With DD-PBE0, we obtain for O_i defect in amorphous In-Ga oxide, cation ratio In:Ga = 2:1 (at a site where it rests at charge 0 as a peroxide ion, with O bonded to Ga at 2.03 Å, In at 2.17 Å, In at 2.58 Å, and O bonded to Ga at 2.13 Å, In at 2.23 Å) (remark: a learned potential made the glass; not checked against measurements, and a related check on crystals missed; a single hole may be bound too weakly; one site in one model) an effective electron correlation energy (U) of -1.49 eV.

Calculations on nitrogen incorporated in place of oxygen in an amorphous oxide of In, Ga and Zn in the atomic ratio 2:1:3 (on a host O site, original nearest neighbours Zn (1.85 Å), Zn (2.10 Å) and In (2.15 Å)) with HSE06 (relaxed in HSE06) (remark: a learned potential made the glass; not checked against measurements, and a related check on crystals missed; one site in one model) yield an effective electron correlation energy (U) of -0.49 eV.

With HSE06 hybrid DFT, we obtain for an interstitial O2 molecule in amorphous InGaZnO4 (cooled at 3 K/ps) (at a site beside a void where it rests at charge 0 as a triplet O2 molecule, with O bonded to no metal, and O bonded to no metal) (remark: a learned potential made the glass; not checked against measurements, and a related check on crystals missed; one site in one model) an effective electron correlation energy (U) of 0.31 eV.

Calculations on O_i defect in amorphous In-Ga oxide, cation ratio In:Ga = 1:2 (site that at defect charge 0 hosts a peroxo group, with two O–Ga bonds of 1.88 and 2.12 Å from one O and two of 2.00 and 2.01 Å from the other) with r2SCAN meta-GGA (remark: a learned potential made the glass; not checked against measurements, and a related check on crystals missed; a single hole may be bound too weakly; one site in one model; includes a lasting rearrangement of the glass) yield an effective electron correlation energy (U) of 0.36 eV.

With HSE06 hybrid DFT, we obtain for a Si dangling bond (backed by three Si, a centre of the Pb family) near the interface of SiO₂/Si(110) interface (model 2) (1.2 Å on the silicon side of interface no. 1) (remark: one site in one model; this method failed its lab check) an effective correlation energy U_eff at charge state 0 of 0.91 eV.

Calculations on O_i defect in amorphous In-Ga oxide, cation ratio In:Ga = 1:1 (at a site where it rests at charge 0 as a peroxide ion, with O bonded to Ga at 1.93 Å, and O bonded to Ga at 1.87 Å, Ga at 1.91 Å) with HSE06 hybrid DFT (remark: a learned potential made the glass; not checked against measurements, and a related check on crystals missed; a single hole may be bound too weakly; one site in one model) yield an effective electron correlation energy (U) of -0.34 eV.

Calculations on self-trapped holes (peroxide, charge state +2) in amorphous In-Ga-O (In:Ga = 3:1) (on atoms up to a few Å from a valence-band-edge O atom initially bound to Ga at 1.81 Å and to In at 2.08 and 2.09 Å) with HSE06 hybrid DFT (remark: a learned potential made the glass; not checked against measurements, and a related check on crystals missed; a single hole may be bound too weakly; one site in one model) yield an effective electron correlation energy (U) of -0.70 eV.

Calculations on O_i in a-In-Ga-Zn-O (In:Ga:Zn = 10:1:1) (where, in charge state 0, a peroxide bond joins an O lying 2.23 and 2.25 Å from two In atoms to an O lying 1.97 Å from Zn and 2.26 and 2.41 Å from two In atoms) with DD-PBE0 (remark: a learned potential made the glass; not checked against measurements, and a related check on crystals missed; a single hole may be bound too weakly; one site in one model) yield an effective electron correlation energy (U) of -0.46 eV.

Calculations on an O vacancy near the interface of SiO2 on the polar faces of 4H-SiC (3.1 Å into the amorphous SiO2 from interface 1, the Si face, (0001), of 4H-SiC against SiO2, at a site bonded to 2 Si) with r2SCAN meta-GGA (remark: one site in one model; the same calculation in HSE06 missed its lab check) yield an effective correlation energy U_eff at charge state +1 of -0.94 eV.

Calculations on nitrogen incorporated in place of oxygen in an amorphous oxide of In, Ga and Zn in the atomic ratio 2:3:1 (O site with initial bond lengths O–Ga = 1.88 and 2.02 Å, O–Zn = 2.12 Å, O–In = 2.22 Å) with HISS (remark: a learned potential made the glass; not checked against measurements, and a related check on crystals missed; a single hole may be bound too weakly; one site in one model) yield an effective electron correlation energy (U) of 0.57 eV.

With DD-PBE0, we obtain for molecular O₂ trapped interstitially in an amorphous In/Ga/Zn oxide, In:Ga:Zn = 5:1:6 (adjacent to a void, where the 0 charge state is a spin-triplet O₂ molecule with one O coordinated to Zn at 2.27 Å and the other to no cation) (remark: a learned potential made the glass; not checked against measurements, and a related check on crystals missed; one site in one model) an effective electron correlation energy (U) of 0.30 eV.

Calculations on a +2 charged peroxide defect (self-trapped holes) in amorphous indium gallium zinc oxide (In:Ga:Zn = 1:3:6) (localized within a few Å of a VBM O site, initial d(O–Zn) = 1.93, 2.02, 2.03, 2.13 Å) with HISS (remark: a learned potential made the glass; not checked against measurements, and a related check on crystals missed; a single hole may be bound too weakly; one site in one model; includes a lasting rearrangement of the glass; a lower form of another sort isn't counted) yield an effective electron correlation energy (U) of -0.80 eV.